Crystal & Symmetry & Case & Functional & Remark & Result \\
\hline
rhombohedral LiSc$_{2}$NbO$_{6}$ & R3, #146 & - & HSE06 & - & calculated widest band gap in the vicinity of the Fermi level 5.530 eV; calculated energy gap between occupied and unoccupied states 5.530 eV \\
Ga6P3As2Sb & Pmm2 & neutral Ga vacancy (site 3 of 6), 24-atom cell & HSE06 & doubtful: the moment doesn't fit the electron count, so bands are partly filled on this k-mesh & calculated widest band gap in the vicinity of the Fermi level 0.659 eV; calculated energy gap between occupied and unoccupied states 0.000 eV; cell spin magnetic moment 0.750 μ_B; largest single-site spin moment (m$_{max}$) 0.130 μ_B \\